Simulation summary

According to r²SCAN, BaZnIn [P6₃/mmc] has a net magnetization of 0.2 μB/atom. According to r2SCAN+rVV10, RaSrI3 [Cmc21] has a net magnetization of 0.0 μB/atom. At the r2SCAN+U level, Fe₃SbO₆ [P1] shows a net magnetization of 0.3 μB/atom. At the r²SCAN level, La₃NbSb₅ [P6̄2m] shows a net magnetization of 0.0 μB/atom. According to r²SCAN, Os2HfIn [Fm-3m] has a net magnetization of 0.0 μB/atom. According to r2SCAN+U, FeF₃ [R32] has a net magnetization of 0.0 μB/atom. At the r2SCAN+rVV10 level, UTiSi [P4/nmm] (remark: the magnetic order is undecided) shows a net magnetization of 0.9 μB/atom. According to GGA-PBE, LaZnGe [P6₃/mmc] has a net magnetization of 0.0 μB/atom. At the r2SCAN+rVV10 level, Rb₂PuF₆ [R3̄m] (remark: the magnetic order is undecided) shows a net magnetization of 0.4 μB/atom. According to HSE, LaCdPO [R3̄m] has a net magnetization of 0.0 μB/atom. According to r²SCAN, LaRh₂Ga [P6₃/mmc] has a net magnetization of 0.0 μB/atom. At the r²SCAN level, MnRuBr₅ [Cm] shows a net magnetization of 0.0 μB/atom.